* bare Ru(0001), reaction [C2H5S]* + Ru(EtCp)2 → EtCp* + [C2H5S]Ru(EtCp) (Ru(EtCp)2 = bis(ethylcyclopentadienyl)ruthenium) at a full inhibitor layer of diethyl disulfide (bound by Et2S2 → 2 C2H5S*; 2.5 per nm²), 1.57 nm² cell: optB88-vdW//r2SCAN+rVV10 (remark: not checked against measurements; from a constrained structure, not a true saddle) ETS relative to the separated reactants 3.28 eV, transition-state energy relative to the adsorbed state 4.01 eV
* a-SiO2 slab with 4.1 surface OH per nm², reaction [C6H4N3]* + Mo(CO)6 → [C6H4N3]Mo(CO)5* + CO at a full inhibitor layer of benzotriazole (bound by benzotriazole + OH* → C6H4N3* + H2O; 2.1 per nm²), less one molecule per cell,, supercell area of 1.45 nm²: HSE06-D3(BJ)//r2SCAN+rVV10 (remark: not checked against measurements; from a constrained structure, not a true saddle; one patch of a glass that a learned potential made; the reference layer relaxed to a lower form; the slab has a lower form) ETS relative to the separated reactants 0.86 eV, transition-state energy relative to the adsorbed state 1.52 eV
* clean copper (111) surface, reaction [C6H5S]* + HfCp(NMe2)3 → NMe2* + [C6H5S]Hf(C5H5)(NMe2)2 (HfCp(NMe2)3 = (cyclopentadienyl)tris(dimethylamido)hafnium) at a full inhibitor layer of benzenethiol (bound by PhSH → C6H5S* + ½ H2; 5.4 per nm²), supercell area of 1.48 nm²: rev-vdW-DF2//r2SCAN+rVV10 (remark: not checked against measurements; a surface atom is drawn up, over an unknown barrier; an inhibitor lifts off the surface, over an unknown barrier; from a constrained structure, not a true saddle) ETS relative to the separated reactants 0.98 eV, transition-state energy relative to the adsorbed state 1.59 eV
* clean tungsten (110) surface, reaction [CHO2]* + HfCp(NMe2)3 → NMe2* + [CHO2]Hf(C5H5)(NMe2)2* (HfCp(NMe2)3 = (cyclopentadienyl)tris(dimethylamido)hafnium) at a full inhibitor layer of HCOOH (bound by HCOOH → CHO2* + ½ H2; 7.4 per nm²), less one molecule per cell,, supercell area of 1.48 nm²: optB88-vdW//r2SCAN+rVV10 (remark: not checked against measurements; an unconfirmed saddle) ETS relative to the separated reactants 1.65 eV, transition-state energy relative to the adsorbed state 2.83 eV
* a-Al2O3 slab with 7.2 surface OH per nm², reaction O-H* + MoOCl4 → O-MoOCl3* + HCl, supercell area of 1.11 nm²: optB88-vdW//r2SCAN+rVV10 (remark: r2SCAN+rVV10 missed its lab check on barriers; one patch of a glass that a learned potential made; other bonds change too; the slab has a lower form) ETS relative to the separated reactants -1.20 eV
* amorphous Si3N4 with 4.3×10¹⁴ cm⁻² NH2 and 4.3×10¹⁴ cm⁻² NH, reaction [C4H8O]* + Mo(PhEt)2 → [C4H8O]Mo(PhEt)* + PhEt (Mo(PhEt)2 = bis(ethylbenzene)molybdenum) at a full inhibitor layer of butanal (bound by butanal → C4H8O*; 0.9 per nm²), supercell area of 1.16 nm²: optB88-vdW//r2SCAN+rVV10 (remark: not checked against measurements; from a constrained structure, not a true saddle; its edge-sharing tetrahedra may be unusually reactive; one patch of a glass that a learned potential made; the slab has a lower form) ETS relative to the separated reactants 0.68 eV
* clean a-HfO2 surface, reaction HfCl4 → HfCl3* + Cl*, supercell area of 1.19 nm²: optB88-vdW//r2SCAN+rVV10 (remark: r2SCAN+rVV10 missed its lab check on barriers; an unconfirmed saddle; one patch of a glass that a learned potential made; other bonds change too) ETS relative to the separated reactants -3.40 eV
* hydrogenated amorphous silicon carbide (SiC:H) with 42% H (modelled as Si40C44H60), reaction Si-C + HF → Si-F + H-C of one molecule with one Si-C bond, at one 1.92 Å bond picked as typical, with the attacked Si bonded to 4 C, and the leaving C to 2 H and 2 Si at angles of 103°, 109° and 120° to the bond: rev-vdW-DF2 on r2SCAN+rVV10 geometries (remark: barely checked against measurements; the glass is a bond-switching model; probably about 0.2 eV too low, to judge by coupled cluster on molecules; the highest of 2 saddles) transition-state energy relative to the gas-phase molecule and pristine glass 1.92 eV, activation energy relative to the molecule's lowest-energy state next to the bond 1.38 eV
* silicon-rich amorphous SiN:H network in which H makes up 13% of the atoms (Si52N56H16 cell), reaction Si-N + HF → Si-F + H-N of one molecule with one Si-N bond, at one 1.79 Å bond picked for a low product, with the attacked Si bonded to 3 N and 1 Si, and the leaving N to 3 Si at angles of 111° and 128° to the bond: r2SCAN+rVV10 (remark: barely checked against measurements; the glass is a bond-switching model; probably about 0.2 eV too low, to judge by coupled cluster on molecules; the highest of 2 saddles) transition-state energy relative to the gas-phase molecule and pristine glass 0.10 eV, activation energy relative to the molecule's lowest-energy state next to the bond 0.40 eV
* clean molybdenum (110) surface, reaction Hf(NMe2)4 → C8H23HfN4* + H* (by C-H scission; Hf(NMe2)4 = tetrakis(dimethylamido)hafnium) at a full inhibitor layer of butylphosphonic acid (bound by BuPO3H2 → PC4H10O3* + ½ H2; 5.9 per nm²), less one molecule per cell,, supercell area of 1.54 nm²: optB88-vdW//r2SCAN+rVV10 (remark: not checked against measurements; a structure isn't fully relaxed; from a constrained structure, not a true saddle; the inhibitors move aside, over an unknown barrier; the reference layer relaxed to a lower form) ETS relative to the separated reactants 6.67 eV, transition-state energy relative to the adsorbed state 7.49 eV, change in transition-state energy on inhibition, inhibited minus uninhibited, most favourable site on each surface 9.44 eV
* amorphous porous organosilicate (SiCOH) with a 2:3 molar ratio of methyl groups to silicon (Si27C18O45H54 structural model), reaction Si-O + HCl → Si-Cl + H-O of one molecule with one Si-O bond, min. found across such bonds: r2SCAN+rVV10 (remark: barely checked against measurements; the glass is a bond-switching model; probably about 0.2 eV too low, to judge by coupled cluster on molecules; a higher saddle may lie on the way) transition-state energy relative to the gas-phase molecule and pristine glass 0.85 eV
* hydrogenated amorphous silicon carbonitride (SiCN:H) with 39% H (modelled as Si36N22C28H54), reaction Si-C + NH3 → Si-NH2 + H-C of one molecule with one Si-C bond, at one 1.85 Å bond picked as typical, with the attacked Si bonded to 1 H, 1 N and 2 C, and the leaving C to 1 H and 3 Si at angles of 106°, 110° and 116° to the bond: r2SCAN on r2SCAN+rVV10 geometries (remark: barely checked against measurements; the glass is a bond-switching model; other bonds change too; probably about 0.2 eV too low, to judge by coupled cluster on molecules) transition-state energy relative to the gas-phase molecule and pristine glass 3.13 eV, activation energy relative to the molecule's lowest-energy state next to the bond 3.27 eV
* clean TiN(100), reaction MoCl5 → MoCl4* + Cl* at a full inhibitor layer of CF3COOH (bound by CF3COOH → C2O2F3* + ½ H2; 5.6 per nm²), supercell area of 1.78 nm²: optB88-vdW//r2SCAN+rVV10 (remark: not checked against measurements; from a constrained structure, not a true saddle) ETS relative to the separated reactants 2.29 eV, transition-state energy relative to the adsorbed state 2.76 eV, change in transition-state energy on inhibition, inhibited minus uninhibited, most favourable site on each surface 7.35 eV
* hydroxylated monoclinic ZrO2(-111) with 4.5 bridging OH nm⁻², reaction [C5H7O2]* + Ru(EtCp)2 → EtCp* + [C5H7O2]Ru(EtCp)* (Ru(EtCp)2 = bis(ethylcyclopentadienyl)ruthenium) at a full inhibitor layer of acetylacetone (enol) (bound by Hacac + OH* → C5H7O2* + H2O; 3.0 per nm²), supercell area of 1.33 nm²: optB88-vdW//r2SCAN+rVV10 (remark: not checked against measurements; from a constrained structure, not a true saddle) ETS relative to the separated reactants 5.10 eV, transition-state energy relative to the adsorbed state 5.98 eV